Calculated properties

hexagonal WS2 by rev-vdW-DF2 → computed band gap E_g 1.0 eV [experiment: band gap = 1.4 eV (bulk, indirect)]